Task: estimate the LAK on r²SCAN geometries result for an O atom (bonded to 2 In and 2 Zn; 3.11 Å from the defect) at interstitial H (charge -1; as H on metal; nearest metals Zn at 1.6 Å, In at 1.9 Å, Zn at 2.2 Å, Zn at 3.1 Å and In at 3.2 Å) in amorphous In-Zn mixed oxide with a molar In-to-Zn ratio of 1:5 (remark: such values missed their lab check; a learned potential made the glass; usually not the lowest form at this charge; includes a lasting rearrangement of the glass).
Answer: electric quadrupole coupling constant C_Q of the O-17 nucleus 2.15 MHz

Q: What does r2SCAN meta-GGA give for an O atom (bonded to 3 In at 2.08 to 2.15 Å) in amorphous In2O3 (defect-free, quenched sample 6) (remark: such values missed their lab check; a learned potential made the glass)?
A: The electric quadrupole coupling constant C_Q of the O-17 nucleus is 3.85 MHz and the electric field gradient asymmetry parameter is 0.57.

Q: What does r2SCAN meta-GGA give for an O atom (bonded to 1 In and 3 Zn at 1.96 to 2.11 Å) in amorphous In-Zn mixed oxide with a molar In-to-Zn ratio of 1:2 (sample 4, generated by quenching, no defect introduced) (remark: such values missed their lab check; a learned potential made the glass)?
A: The electric quadrupole coupling constant C_Q of the O-17 nucleus is 2.11 MHz and the electric field gradient asymmetry parameter is 0.62.

Task: estimate the r2SCAN meta-GGA result for an O atom (of a hydroxyl; neighbours Ga at 1.91 Å (which has 4 O), Ga at 2.03 Å (5 O); H at 1.005 Å; 1.0 Å from the defect) at interstitial H (charge -1; as a hydroxyl; nearest metals Ga at 2.5 Å, Ga at 2.5 Å, Ga at 2.6 Å, Ga at 2.6 Å and Ga at 2.9 Å) in amorphous In-Ga mixed oxide with a molar In-to-Ga ratio of 1:5 (remark: such values missed their lab check; a learned potential made the glass; metals trap two of the electrons, and in HSE06 such forms are almost never as stable as charge +1; includes a lasting rearrangement of the glass).
Answer: electric quadrupole coupling constant C_Q of the O-17 nucleus 5.72 MHz and electric field gradient asymmetry parameter 0.32

Task: estimate the LAK on r²SCAN geometries result for an O atom (bonded to 2 In and 1 Ga; 2.92 Å from the defect) at an O vacancy holding one H (charge +1; as H on metal; the missing O was bonded to 1 In and 2 Ga; nearest metals Ga at 2.0 Å, In at 2.1 Å, Ga at 2.2 Å, Ga at 3.1 Å and In at 3.6 Å) in amorphous In-Ga-Zn oxide (In:Ga:Zn = 1:4:1) (remark: such values missed their lab check; a learned potential made the glass).
Answer: electric quadrupole coupling constant C_Q of the O-17 nucleus 4.33 MHz

Task: estimate the HSE06 on r²SCAN geometries result for an O atom (bonded to 4 In at 2.14 to 2.27 Å) in amorphous In-Zn mixed oxide with a molar In-to-Zn ratio of 2:1 (sample 5, generated by quenching, no defect introduced) (remark: such values missed their lab check; a learned potential made the glass).
Answer: electric quadrupole coupling constant C_Q of the O-17 nucleus 1.74 MHz

Q: What does HSE06 on r²SCAN geometries give for an O atom (bonded to 2 In and 2 Zn at 2.01 to 2.18 Å) in amorphous phase of In-Ga-Zn-O with 5:1:6 cation stoichiometry (sample 7, generated by quenching, no defect introduced) (remark: such values missed their lab check; a learned potential made the glass)?
A: The electric quadrupole coupling constant C_Q of the O-17 nucleus is -2.70 MHz.

Q: What does LAK on r²SCAN geometries give for an O atom (bonded to 1 In, 1 Ga and 1 Zn; 3.98 Å from the defect) at an O vacancy (charge 0; the missing O was bonded to 2 In, 1 Ga and 1 Zn; nearest metals Zn at 1.5 Å, Ga at 1.7 Å, In at 2.2 Å, In at 2.7 Å and In at 3.2 Å) in amorphous In-Ga-Zn oxide (In:Ga:Zn = 3:2:1) (remark: such values missed their lab check; a learned potential made the glass)?
A: The electric quadrupole coupling constant C_Q of the O-17 nucleus is 6.31 MHz.